Computed values

Q: What does PBEsol+DMFT give for Al at the Cr position in rock-salt CrN (Fm3̄m) (12.5% Al) (remark: not the ground state)?
A: The largest lasting moment of a d shell in the paramagnet is 2.710 μB and the largest instantaneous moment of a d shell is 2.947 μB.

Task: estimate the PBEsol+DMFT result for MnRu₅ intermetallic (P2/m).
Answer: largest lasting moment of a d shell in the paramagnet 1.731 μB, largest instantaneous moment of a d shell 2.638 μB and mass enhancement of the quasiparticles 2.049

Task: estimate the DFT (LDA) result for Ti at the W position (site 2 of 2) in W₂Ta₅CN₆ (P3m1) (25% Ti).
Answer: density of states within about 0.4 eV of the Fermi level 0.306 states/eV per atom

Task: estimate the DFT (r2SCAN) result for the (11-20) surface of CoPbO6At (P312) (7.8 Å film).
Answer: net magnetic moment 0.15 μB/atom

Q: What does DFT (r2SCAN) give for Sn at the Al position in manganese aluminum silicide MnAl₂Si (P6₃/mmc) (1 in 16)?
A: The density of states within about 0.4 eV of the Fermi level is 0.410 states/eV per atom.

Q: What does PET-OMat-S (machine-learned potential) give for a neutral missing Ti atom in magnesium titanium carbide MgTi₂C (P6₃/mmc) (32-atom cell, from the pure elements)?
A: The formation energy is 4.09 eV.

Task: estimate the DFT (r2SCAN) result for W₅MoAlNi intermetallic (Pmm2).
Answer: density 15.29 g/cm³, mean distance to the nearest neighbour 2.529 Å, lattice constant a 4.931 Å, lattice constant b 4.942 Å, lattice constant c 4.906 Å and mean distance from Al to its 12 nearest neighbours 2.752 Å

Q: What does PET-OMAD-S (machine-learned potential) give for GaInNAs(010) surface (Cm) (5.5 Å film)?
A: The surface energy is 0.50 J/m2.

Task: estimate the DFT (PBEsol) result for the (001) surface of YCoAl2 (Cmcm) (14.0 Å film).
Answer: work function 4.02 eV

Task: estimate the hybrid DFT (HSE06) result for a neutral C interstitial in Sn₂Ge₃C (Cm) (30-atom cell, from the pure elements) (remark: doubtful: it includes the strain energy of another functional's geometry).
Answer: formation energy 1.25 eV

Q: What does PET-OMAD-S (machine-learned potential) give for a (100) slab of magnesium zirconium arsenide MgZr₂As₂ (P4/mbm) (14.6 Å film)?
A: The surface energy is 1.57 J/m2.

Q: What does r2SCAN-L give for Ge at the Al position in AlBiB₂O₆ (C2) (1 in 4)?
A: The net spin moment of the cell is 1 μB and the largest spin moment on one atom is 0.379 μB.